compound & space group & case & functional & E_vac − E_VBM [eV] \\
\hline
Br₂FY & #71 & isolated sheet, N = 2 layers & HSE06+D3 & 8.31 \\